We ran r2SCAN meta-GGA on a neutral Zn-site vacancy (V_Zn) (8-fold site) in tetragonal Mg5PtZn4 [P4/mmm, no. 123] (supercell of 40 atoms) and found that its electronic DOS in a window of about ±0.4 eV centered on the Fermi energy is 0.291 states/eV per atom.

When a neutral Sn-site vacancy (V_Sn) (site 3 of 4) in monoclinic Sr3Cu2Sn7 [P2/m, no. 10] (supercell of 24 atoms) is calculated with MGGAC, the electronic DOS in a window of about ±0.4 eV centered on the Fermi energy is 0.354 states/eV per atom.

When a neutral Te vacancy in Sc8As3Te3Se [R-3m] (30-atom cell) is calculated with HSE06 hybrid DFT, the electronic DOS in a window of about ±0.4 eV centered on the Fermi energy is 0.439 states/eV per atom.

We ran DFT-LDA on a neutral Mo-on-Co antisite defect (Mo_Co) in orthorhombic Mo4Co3 [Cmmm, no. 65] (supercell of 28 atoms) and found that its electronic DOS in a window of about ±0.4 eV centered on the Fermi energy is 1.086 states/eV per atom.

When orthorhombic Mg2Hf2ZnCd3 [Fmmm, no. 69] is calculated with r2SCAN meta-GGA, the electronic DOS in a window of about ±0.4 eV centered on the Fermi energy is 0.395 states/eV per atom and the mixing enthalpy with respect to P4/mmm MgHfZn2 and P4/mmm MgHfCd2 is 23.73 meV atom⁻¹.

We ran r2SCAN+SOC on a substitutional Sb impurity at the Sn site (Sb_Sn) (7-fold site) in rhombohedral Pd2NiSn4 [R-3m, no. 166] (substitution level 1/16) and found that its electronic DOS in a window of about ±0.4 eV centered on the Fermi energy is 0.374 states/eV per atom.

We ran BEEF-vdW on W3Cr2N5 [P-6m2] and found that its electronic DOS in a window of about ±0.4 eV centered on the Fermi energy is 0.746 states/eV per atom.

We ran r2SCAN-L on a neutral Ni-on-Fe antisite in Hf3Fe2Ni [P4/mmm] (24-atom cell) and found that its electronic DOS in a window of about ±0.4 eV centered on the Fermi energy is 0.780 states/eV per atom.